First-principles data

## triclinic Ti5Ta4W2 intermetallic (P-1)
r²SCAN results
plasma frequency: 2.93 eV
rms electron group velocity at E_F: 2.16 ×10⁵ m/s
interconnect figure of merit ρλ: 13.7 ×10⁻¹⁶ Ω m²
ω_p,min: 2.62 eV
highest plasma frequency ω_p in any direction: 3.31 eV
resistivity scaling figure of merit ρλ for the best axis: 11.1 ×10⁻¹⁶ Ω m²

## Ti2Ni2Pt (P4/mbm)
r²SCAN results
plasma frequency: 3.36 eV
rms electron group velocity at E_F: 3.14 ×10⁵ m/s
interconnect figure of merit ρλ: 14.8 ×10⁻¹⁶ Ω m²
ω_p,min: 2.31 eV
highest plasma frequency ω_p in any direction: 4.81 eV
resistivity scaling figure of merit ρλ for the best axis: 7.88 ×10⁻¹⁶ Ω m²